Simulation summary

CNNbTi in P3m1, trigonal by AM05 -> theoretical band gap 0.0 eV
YScO$_{3}$ (yttrium orthoscandate) in P6$_{3}$/mmc, hexagonal by HSE06 -> theoretical band gap 4.9 eV; vs observed: YScO3 (amorphous): band gap 6.0 eV (film)